Calculated properties

r²SCAN+rVV10 gives ferroelectric t-PbTiO3(001) (P4mm) between (001)-oriented copper plates with no voltage across them (16 cation planes with TiO2 bottom and PbO top terminal layers, strained fcc Cu electrodes fitted to the film, abrupt single-domain model, polarized toward the top interface after self-switching from the opposite polarity, planes numbered in the direction of P) (remark: not checked against measurements; the electrode is strained by up to 8.7%) a mean QTAIM charge of the cations in cation plane 13 of 2.30 e, a mean QTAIM charge of the cations in cation plane 14 of 1.43 e, a mean QTAIM charge of the cations in cation plane 15 of 2.30 e and a mean QTAIM charge of the cations in cation plane 16 of 1.04 e. r²SCAN+rVV10 predicts that ferroelectric t-PbTiO3(001) (P4mm) between (001)-oriented rhodium plates with no voltage across them (16 cation planes thick, ending in TiO2 below and PbO above, fcc Rh strained to fit the film, abrupt single-domain model, polarized away from the top interface, planes counted from the interface that the polarization points away from) (remark: not checked against measurements) has a mean QTAIM charge of the cations in cation plane 13 of 1.43 e, a mean QTAIM charge of the cations in cation plane 14 of 2.30 e, a mean QTAIM charge of the cations in cation plane 15 of 1.43 e and a mean QTAIM charge of the cations in cation plane 16 of 2.03 e.